## CuAu-I AlGaAs$_{2}$
TASK results
conduction-band effective mass: 0.17 m_e